{"compound": "Cl diffusion along the Σ5 (001) twist grain boundary in fcc Cu", "method": "RPBE", "remark": "the same calculation in r2SCAN missed its lab check", "segregation energy referenced to the solute's lowest-energy site in bulk Cu (negative values favor segregation) [eV]": -0.82}